We ran PBEsol on AuCo4Lu (F-43m) and found that its incompressibility is 180 GPa.
We ran vdW-DF-cx on LaPSc (I4/mmm) and found that its volume per atom is 23.0 Å3/atom.